DFT results

r2SCAN run on Tl2ScLi (P4/mmm) finished: D(E_F) with spin-orbit interaction = 0.48 per eV per atom
r2SCAN run on BaHfP2O8 (P-3m1) finished: EFG tensor eigenvalue V_zz for Ba = -1.61 ×10²¹ V/m², asymmetry parameter η of the Ba EFG tensor = 0.00, magnitude of e²qQ/h at the Ba site = 9.17 MHz, highest pure quadrupole resonance frequency of barium = 4.59 MHz, EFG tensor eigenvalue V_zz for Hf = -9.35 ×10²¹ V/m², asymmetry parameter η of the Hf EFG tensor = 0.00
r²SCAN with spin–orbit coupling run on KSnBrF2 (P21/m) finished: energy separation of the spin-split valence bands = 0.00 meV, valence-band spin-splitting strength α_v = 0.00 eV Å, spin-orbit-induced spin splitting in the conduction band = 0.00 meV, spin-splitting strength α in the conduction band = 0.00 eV Å
r²SCAN+rVV10 run on KPuTeCl2 (Cmcm) finished: bandgap calculated with spin–orbit coupling (SOC) = 0.00 eV
r²SCAN+rVV10 shifted to the HSE06 gap run on CuK2Br3 (Pnma) finished: energy at which direct absorption first reaches 1 per micrometre = 3.78 eV, calculated blueshift of the absorption onset from the bandgap = 0.05 eV, energy at which direct absorption first reaches 10 per micrometre = 4.68 eV, absorption coefficient at 589 nm from direct transitions = 0.00 per μm, ideal solar cell efficiency for a 0.5 μm thick absorber with direct absorption only = 0.3 %
HSE06 run on MgSr2Se3 (Pnma) finished: calculated smallest direct band-gap energy E_g,dir = 3.10 eV, bandgap calculated with spin–orbit coupling (SOC) = 3.03 eV
r2SCAN run on PtNi3Y4 (Pmm2) finished: mean net atomic charge of Y from Bader analysis = 1.56 e, mean net atomic charge of Ni from Bader analysis = -1.42 e, mean net atomic charge of Pt from Bader analysis = -1.99 e
r²SCAN+rVV10 run on YPbTlBr6 (P-31c) finished: volume per atom = 36.9 Å3/atom